gas-phase reaction MoOF4 + N2H4 → MoO(NH2NH)F3 + HF by transition-state theory with Eckart tunneling on ωB97M-V//ωB97X-D3(BJ) (remark: this method missed its lab check on rates) => log₁₀[k_∞(100 °C)/(cm³ molec⁻¹ s⁻¹)] -14.9, log₁₀[k_∞(200 °C)/(cm³ molec⁻¹ s⁻¹)] -14.8, log₁₀[k_∞(300 °C)/(cm³ molec⁻¹ s⁻¹)] -14.8, log₁₀[k_∞(400 °C)/(cm³ molec⁻¹ s⁻¹)] -14.7
MnP-type NiSi [#62], Zn–vacancy pair moving on the Ni sublattice, path: the lowest for long-range travel along one line by DFT (PBEsol) (remark: not checked against measurements) => diffusion energy barrier 2.52 eV